zincblende ZnTe, interstitial hydrogen, spin state with total moment 0 μB for defect charge +1 and 1 μB for defect charge 0
functional: DD-r2SCAN
remark: one charge is never the lowest (negative U)
ΔQ (+1/0): 4.28 amu^½ Å
max. atomic displacement, +1/0: 0.32 Å

interstitial H near the interface of orthorhombic Hf0.5Zr0.5O2(100) on amorphous Al2O3, 1.4 Å into the amorphous Al2O3 from interface 1, bonded to 1 O at charge +1, bonded to 1 Hf + 1 Zr at charge -1
functional: HSE06
remark: one site in one model; its depth differs with its charge; this method missed its lab check; includes rebonding
ΔQ (+1/-1): 8.5 amu^½ Å